Calculated properties

RPBE predicts that Zr2Co2Zn(112) surface in Immm has a RPBE-calculated adsorption energy E_ads for NH of -0.83 eV, a RPBE-calculated adsorption energy E_ads for NH2 of -1.08 eV and a ΔE_NH* − ΔE_NH2* calculated with RPBE of 0.25 eV.
r2SCAN+rVV10 gives a neutral tellurium vacancy (V_Te) in Ba2GeTe2Se2 in P21/m a vacancy-induced change in total magnetic moment of 0.00 Bohr magnetons.
r2SCAN+rVV10 predicts that NaInW2O8 in P2/c (remark: or more) has an electron effective mass in the heaviest direction of 50 m_e.
an optimally tuned hybrid with spin-orbit coupling predicts that Ca4Sb2Te in I-42d has a calculated bandgap of 1.92 eV.
r2SCAN+rVV10 predicts that ZnAlAsSe in Pmn21 has a volume of 22.6 Å3/atom.
PBEsol predicts that YZr2Sn in Cmcm has a ⟨γ⟩_Wulff of 1.26 J/m², a Wulff area fraction of the main facet family of 39 %, a flatness of the Wulff polyhedron of 1.65, an elongation of the equilibrium morphology of 1.01, a Wulff shape sphericity Ψ of 0.88 and an E_form (5 nm NP) of -0.252 eV atom⁻¹.
r2SCAN predicts that Ti3Ta2MoB4(100) surface in Amm2 (remark: on the TiTa2Mo side of (100), O next to Ta and Ti, H to Mo and Ta) has a r2SCAN dissociative adsorption energy of H2O (adjacent fragments) of -3.45 eV.
r2SCAN predicts that HfTaB3(101) surface in Cmcm has an E_surf of 3.18 J/m².
the study of a defect (r2SCAN+rVV10, against HSE06's band edges) predicts that a hydrogen interstitial defect (H_i) in ordered Sn0.125Ge0.875Te in R3m has a mid-gap defect formation energy in the most favourable chemical-potential limit of 1.70 eV.
DD-RSH-CAM, as a correction to r2SCAN+rVV10 gives tetragonal Bi4Ti3O12(101) surface (remark: a learned potential puts a cut that couldn't be used 0.13 J/m² lower; the crystal distorts in a learned potential) a DD-RSH-CAM ionization potential of 6.41 eV and an electron affinity (EA) from the DD-RSH-CAM hybrid functional of 2.97 eV.
r2SCAN predicts that MgNi12Al3 in P4/mmm has an E_f of -0.33 eV atom⁻¹.
PET-MAD, on structures that it relaxed and DFT didn't gives the (210) surface of tetragonal BaTiO3 in P4mm (remark: on (210), C next to Ba and Ti, H to O) a co-adsorption energy of neighbouring CH4 fragments from a machine-learning interatomic potential at its own optimised geometries of 0.37 eV.
r2SCAN predicts that Ta24W7Co in Fmmm has a largest local moment of 1.45 Bohr magnetons, a magnetisation μ0M of 0.02 T, an absolute spin polarisation at the Fermi level of 4 % and an E(lowest non-FM order) − E(FM) of 4 meV per magnetic atom.
RPBE predicts that Sr2Pt3CuSi4(103) surface in P-4m2 has a ΔE_H (RPBE) of -0.25 eV.
r2SCAN predicts that Dy2FeCo2 in Immm has a density ρ of 9.33 g/cm^3, an E_hull (compound itself excluded from the hull) of 33 meV/atom and a DOS at the Fermi level of 0.64 per eV per atom.
r2SCAN+U predicts that AgZn7Ni8O16 in R-3m has a volume of 9.6 Å3/atom.
r2SCAN+rVV10 gives Th2Co2In in P4/mbm a volume of 20.5 Å3/atom.
r2SCAN gives Bi2CuO4 in P4/ncc a density ρ of 8.58 g/cm^3, an E_hull (compound itself excluded from the hull) of -25 meV/atom and a cohesive energy (E_coh) of 3.99 eV atom⁻¹. When it is measured, the density is 8.56 g/cm³.
r2SCAN+rVV10 predicts that ZnTe has a ⟨γ⟩_Wulff of 0.443 J/m², a Wulff area fraction of the main facet family of 98 %, a flatness of the Wulff polyhedron of 1, an elongation of the equilibrium morphology of 1, a Wulff shape sphericity Ψ of 0.91 and an E_form (5 nm NP) of -0.430 eV atom⁻¹. As measured, it has a surface energy of 0.56 J/m² ((110) face, fracture energy, fracture experiments).
r2SCAN predicts that the (211) surface of AgPTe in Pnma (remark: perhaps lowered by a distortion) has an E_surf of 0.18 J/m².
PBEsol predicts that ZrCuGe in Pnma has a shear modulus of elasticity of 80 GPa and an E of 204 GPa.
HSE06 with spin-orbit coupling where it matters, at 300 K predicts that AgIn2SbTe2 in Cm (carriers: holes) has a hole density-of-states effective mass (HSE06) of 0.32 m_e.
HSE06 predicts that Pr15SbI16O80 in C2 (remark: 4f levels left out) has a calculated Eg^SOC of 2.72 eV.
r2SCAN gives CaPtSn(101) surface in Pnma an electron work function of 3.10 eV.
r2SCAN gives ScReSi in Pnma an elongation of the equilibrium morphology of 1.02, a flatness of the Wulff polyhedron of 1, a Wulff area fraction of the main facet family of 30 %, a ⟨γ⟩_Wulff of 2.09 J/m², an E_form (5 nm NP) of -0.431 eV atom⁻¹ and a Wulff shape sphericity Ψ of 0.95.
r2SCAN gives the (102) surface of Zr2TcAl in P4/mmm an E_surf of 2.01 J/m².
G0W0 from r2SCAN, with the vacuum from r2SCAN predicts that the (100) surface of CaSnSiO5 in C2/c has a G0W0 electron affinity of the most stable surface of 2.43 eV and an IP (G0W0, most stable surface) of 8.78 eV.
r2SCAN predicts that Cu3Au2 in I4/mmm has a net magnetization of 0.00 μ_B/atom.
r2SCAN predicts that Nb2TcOs in Fm-3m has a bulk modulus B of 270 GPa.
r2SCAN gives Sc5Te4 in I4/m (treated as non-magnetic) a bulk modulus B of 46 GPa.
r2SCAN predicts that ThAuAl2 in Cmcm has an E_f of -0.70 eV atom⁻¹.
r2SCAN predicts that Pd3Pb2As in Cmc21 has an E_f of -0.36 eV atom⁻¹.